Sc3In2GaN6 (space group #156), +3.38% shear, axes [1-100] and [0001] by evGW@r2SCAN -> calculated smallest valence-to-conduction band gap at the same k-point 2.325 eV
Ag6TeSe6 (space group #166) by r2SCAN (remark: without LO-TO splitting) -> highest optical phonon frequency at Γ 204 cm^-1
Ca3MgAsSe2Cl (space group Immm) by WC -> average electron effective mass 0.22 m_0
Ti2NiSi2 (space group P4/mbm) by PET-OMat-S (machine-learned potential) -> lowest q = 0 optical phonon frequency ν_opt (minus sign if imaginary) 122.0 cm^-1
VMo2CrO6 (space group R3), at 8 GPa by r2SCAN -> lowest q = 0 optical phonon frequency ν_opt (minus sign if imaginary) 180.8 cm^-1
Pb2ZnS3 (space group #63), lattice fixed to that of Pb2CdS3 by HSE06 -> calculated band-gap energy 1.1 eV
Sc5YN6 (space group #10) by LAK (remark: doubtful: it includes the strain energy of another functional's geometry) -> ΔEf -2.0 eV atom⁻¹
LaNiAl (space group #129) by HSE06 -> D(E) averaged from about 0.2 eV below to about 0.2 eV above EF 0.454 states/eV per atom